DFT results

formula & space group & system & method & computed width of the largest electronic gap close to E_F [eV] & computed occupied-unoccupied gap [eV] \\
\hline
SrPb2SnTe4 & P4/mmm & - & r2SCAN & 0.948 & 0.948 \\
CaAg2Se2 & P-3m1 & Sr_Ca defect, 1 in 6 & DSH & 1.673 & 1.673 \\